Calculated properties

Task: estimate the r2SCAN result for Zr2FeNiSb2 [I-42d] (temperature: 600, doping: 21).
Answer: complexity factor with 10²¹ electrons per cm³ at 600 K 1.5, ratio of the best axis's peak power factor with electrons at 600 K to the worst axis's at that doping 2.5, complexity factor with 10²¹ holes per cm³ at 600 K 4.1 and ratio of the best axis's peak power factor with holes at 600 K to the worst axis's at that doping 19.7